When glide by [100] on the (001) slip plane of NiSi2 (nickel disilicide) [#225] (glide-plane interlayer distance 1.31 Å, biaxially stretched by 2% parallel to the slip plane) is calculated with r2SCAN (remark: not checked against measurements), the unstable stacking fault energy γ_usf with relaxation only normal to the slip plane is 1667 mJ/m², the fractional slip displacement at the energy maximum, relaxed only along the plane normal is 0.38 and the theoretical shear strength from the maximum slope of the γ-surface slip path, with relaxation only perpendicular to the slip plane is 16.91 GPa.
We ran LAK on r2SCAN geometries on a Ga atom (neighbours O at 1.83, 1.88, 1.95 and 2.07 Å; nearest metal Ga at 2.99 Å; 1.67 Å from the defect) at an O vacancy (charge +1; the missing O was bonded to 3 Ga; nearest metals Ga at 1.7 Å, Ga at 1.7 Å, Zn at 3.1 Å, Ga at 3.3 Å and Zn at 3.3 Å) in amorphous InGaZnO_x (In/Ga/Zn molar ratio 1/3/2) (remark: not checked against measurements; a learned potential made the glass; the isotropic part lacks core polarization; this form is never the stable one in HSE06) and found that its A_iso(⁶⁹Ga) is 259 MHz, its smallest-magnitude principal component of the ⁶⁹Ga HFC tensor is 232 MHz, its intermediate-magnitude principal value of the ⁶⁹Ga hyperfine tensor is 233 MHz and its largest-magnitude principal value of the ⁶⁹Ga hyperfine tensor is 312 MHz.
When Ag/GaS monolayer with one upper-face S monovacancy (one Ag atom, no substrate) (adsorbed state for incidence from below) is calculated with r2SCAN+rVV10, the Bader effective charge of Ag, positive for electron loss is 0.54 e, the Hirshfeld magnetic moment of Ag is 0.00 μ_B, the total magnetic moment is 1 μ_B and the shortest Ag-S distance is 2.59 Å.
When an In atom (with a share of the trapped electrons; neighbours O at 2.12, 2.18 and 2.30 Å; nearest metal Ga at 3.04 Å; 1.62 Å from the defect) at an O vacancy (charge 0; the missing O was bonded to 3 In and 1 Ga; nearest metals In at 1.6 Å, In at 2.2 Å, In at 2.5 Å, Ga at 2.6 Å and Zn at 3.4 Å) in low-density amorphous structure of InGaZnO4 at 4.75 grams per cubic centimetre is calculated with r2SCAN ΔSCF (remark: not checked against measurements; a learned potential made the glass), the XPS chemical shift ΔE_b of the In 3d level relative to its mean in the defect-free film is -0.58 eV.
We ran r2SCAN+rVV10 on the reaction H2Se(g) → SeH* + H* (dissociative adsorption) at the two atoms of one dimer (bare Ge and bare Ge) on otherwise H-covered Ge(001) with a (2×1) reconstruction (2.56 nm² surface cell) (remark: not checked against measurements) and found that its adsorption energy prior to reaction, negative for binding is -0.72 eV and its energy of reaction, from isolated reactants to product is -2.09 eV.
When the removal of one surface atom as Ni(g) on H-covered NiAl(110) at a coverage of 26.0 H atoms/nm², starting from the clean surface (0.92 nm² surface cell) is calculated with r2SCAN+rVV10 (remark: not checked against measurements; a rebuilt layer, which a real surface needn't reach; an upper bound), the removal energy at the easiest site found, with any ligands taken from the surface is 5.57 eV.
We ran r2SCAN ΔSCF on r2SCAN+rVV10 geometries on an O atom (bonded to C, and to Al of the surface) of intact adsorbed RuCpEt(CO)2 on amorphous Al2O3 surface at a coverage of 7.2 OH per nm² (areal coverage of 0.90 per square nanometer) (remark: not checked against measurements; one small patch, and a learned potential made the glass; the surface is metastable, as it has a lower form) and found that its core-level O 1s binding-energy shift (relative to O bonded to C in gaseous RuCpEt(CO)2) is 0.13 eV, its initial-state part of the O 1s shift (relative to O bonded to C in gaseous RuCpEt(CO)2) is 0.99 eV and its final-state (screening) part of the O 1s shift (relative to O bonded to C in gaseous RuCpEt(CO)2) is -0.86 eV.
We ran r2SCAN+rVV10 on H at the Rh(111)/bilayer graphene coincidence interface (most stable site, one solute atom per 0.81 nm², matched at 13:16 surface cells, rotated by 13.9°, graphene strained by -1.6% and -1.6%) (remark: an idealized interface, with no sites tried inside the graphene) and found that its minimum H-Rh distance from the solute is 1.82 Å, its q_Bader of the H solute is -0.19 e and its Voronoi cell volume of the H solute is 11.5 Å3.
We ran LAK on r2SCAN geometries on a Ga atom (bonded to 4 O at 1.83 to 1.91 Å) in amorphous InGaZnO_x (In/Ga/Zn molar ratio 5/1/6) (pristine, quenched model 1) (remark: such values missed their lab check; a learned potential made the glass) and found that its nuclear quadrupole coupling constant C_Q of ⁷¹Ga is 18.3 MHz.
We ran LAK on r2SCAN geometries on an O atom (bonded to 3 Ga; 3.79 Å from the defect) (the higher in coupling of 2 such) at interstitial H (charge -1; as H on metal; nearest metals Ga at 1.6 Å, Ga at 2.0 Å, Ga at 2.7 Å, Ga at 2.8 Å and Ga at 3.2 Å) in glassy Ga2O3 (remark: such values missed their lab check; a learned potential made the glass; usually not the lowest form at this charge) and found that its ¹⁷O QCC (C_Q) is 5.47 MHz.
We ran rev-vdW-DF2//r2SCAN+rVV10 on the reaction Ge (adatom) + Ga (top layer) → Ge (top layer) + Ga (adatom) (an adatom's exchange into the top layer) on clean GaN(10-10) (1.32 nm² cell) (remark: not checked against measurements) and found that its activation energy is 1.07 eV and its E_a,rev is 1.70 eV.
We ran r2SCAN on In migration by the vacancy mechanism in MgO [Fm-3m] (path: the lowest for long-range travel, on Mg's site, paired with a vacancy of Mg, charge -1) (remark: a rival form or path lies close; not checked against measurements) and found that its lowest principal value of the elastic dipole difference, saddle point minus orientation-averaged ground state (positive = expansive) is -5.6 eV, its second-largest eigenvalue of the migration dipole tensor P_sad − ⟨P_gs⟩, ground state averaged over its orientations, positive sign for dilation is -1.9 eV and its max. principal value of the migration dipole tensor, transition state minus orientational average of the ground state (> 0 for expansion) is 16.0 eV.
We ran rev-vdW-DF2 on the surface reaction Al(N(CH3)2)I2(ads) → AlI2(ads) + N(CH3)2(ads) on Al-terminated γ-TiAl(110) (remark: this method missed its lab check) and found that its barrier height from the adsorbed reactant to the transition state is 0.78 eV and its apparent activation energy relative to the gas-phase reactant is -1.84 eV.
When TiSi (titanium monosilicide) [#62] (Ti excess of 0.2 at.%) is calculated with r2SCAN + transition-state theory with r2SCAN vibrations (remark: this method missed its lab check on diffusion in compounds; leaves out a mechanism that could be faster; a lower path may exist), the diffusion activation energy Q in the c direction at 300 °C for net transport of entire formula units (not tracer diffusion) is 3.60 eV, the lg(D_∥c/(cm²/s)) for net, non-tracer transport of complete formula units, T = 100 °C is -50.9, the lg(D_∥c/(cm²/s)) for net, non-tracer transport of complete formula units, T = 300 °C is -33.9, the lg(D_∥c/(cm²/s)) for net, non-tracer transport of complete formula units, T = 400 °C is -29.2, the D_0 for net transport of whole formula units (not tracer), ∥ c is 0.006 cm²/s and the c-axis activation volume for net diffusive transport of whole formula units (not tracer diffusion) is 0.99 atomic volumes.
When an ordered monolayer of the thiol C8H18S (R-SH → RS* + ½ H2, R = octyl) on bare Ir(111) surface (molecules packed at 5.24 per nm², 1 to a cell) is calculated with optB88-vdW on rev-vdW-DF2 geometries (remark: this kind of calculation missed its lab check; such changes were mostly too negative; noisy by about 0.05 eV), the work-function modification Δϕ due to the coating is -2.31 eV.
We ran PBEsol + non-self-consistent spin-orbit coupling on rescaled r2SCAN geometries on a freestanding [111]-oriented nanowire, 0.98 nm in diameter, of Ag (silver) [#225] (31 atoms per period) and found that its electronic density of states at the Fermi energy, N(E_F) is 0.425 states/(eV atom).
We ran r2SCAN ΔSCF on r2SCAN+rVV10 geometries on a C atom (bonded to 3 H and C; 1.6 Å above the adsorbate-free surface's top heavy atom) of intact adsorbed C2H6 on Ru(0001) with a quarter monolayer of atomic oxygen adsorbed at hcp hollows in a (2×2) arrangement (areal coverage of 0.99 per square nanometer) and found that its Fermi-referenced C 1s XPS binding energy calibrated to a single measured peak is 284.10 eV.
When RuAl [Pm-3m] (under a constant hydrostatic tension of 2 GPa, in tension along [111], other stresses relaxed, stress and strain counted from the hydrostatic state) is calculated with r2SCAN (remark: run without spin, though a magnetic state lies lower at the highest stress; past the first instability in r2SCAN), the ρv² of the slowest elastic wave at 15% elongation is 23.3 GPa.
When the initial uptake of HfCl4 after the inhibitor p-toluidine (100 Pa; a full layer wherever it stays) on bare W(110) versus amorphous SiO2 with 4.1 OH per nm² (precursor at 10 Pa) is calculated with transition-state theory on r2SCAN+rVV10 (no better than guessing on published processes) (remark: this method missed its lab check on sticking probabilities; first steps on ideal surfaces, not a film's selectivity; one patch of a glass that a learned potential made; the limits are for a further step that takes 1 s or no time; the slab has a lower form; this approach missed its lab check on selectivity), the lower limit of log10 r_uptake(W(110)) − log10 r_uptake(SiO2) at 150 °C is -9.4, the lower limit of log10 r_uptake(W(110)) − log10 r_uptake(SiO2) at 250 °C is -10.3, the lower limit of log10 r_uptake(W(110)) − log10 r_uptake(SiO2) at 350 °C is -9.4, the upper bound on log10 of the uptake-rate ratio, W(110) to SiO2, at 150 °C is 0.0, the upper bound on log10 of the uptake-rate ratio, W(110) to SiO2, at 250 °C is -3.9 and the upper bound on log10 of the uptake-rate ratio, W(110) to SiO2, at 350 °C is -4.0.
We ran PBE0-D3(BJ)//ωB97X-D3(BJ) on the Nb–F bond in gas-phase NbF (remark: not checked against measurements) and found that its BDE at 0 K is 5.69 eV.
We ran rev-vdW-DF2 on HCO adsorbed on Co(0001) and found that its Bader charge on the adsorbate (net) is -0.64 e, its work function shift on adsorption at 1 adsorbate per 0.85 nm² is -0.20 eV and its highest harmonic wavenumber of the adsorbate is 2916 cm-1.
When cyclo[CH2CH2CH2CH2CHCH] adsorbed on N/Ti-terminated TiN(100) is calculated with rev-vdW-DF2, the longest carbon-carbon bond length in the adsorbate is 1.53 Å.
When F on O's site in amorphous Ga-Zn oxide (Ga:Zn = 2:1) (charge -1, as a fluoride ion, with two electrons trapped near it, with F bonded to Ga at 1.95 Å, Ga at 2.16 Å, Ga at 2.23 Å) is calculated with r2SCAN (remark: a learned potential made the glass), the highest harmonic LVM wavenumber of the defect in a rigid host is 406 cm-1 and the net charge on that F (Bader partitioning) is -0.81 e.
When H3PO4-induced splitting of Si(OSiH3)(OH)F-OSiH3 (SiO2 model cluster) at its Si–O bond under aqueous conditions (1 M etchant, 3 more waters treated explicitly, associative channel) is calculated with PBE0-D3(BJ)/SMD//B3LYP-D4 (remark: this method missed its lab check), the Gibbs energy of activation at 25 °C taken as the largest increase from the reactants or any preceding minimum is 54.5 kJ mol⁻¹ and the log10(k_Eyring/s⁻¹) per bond at 25 °C with 1 mol/L etchant is 3.2.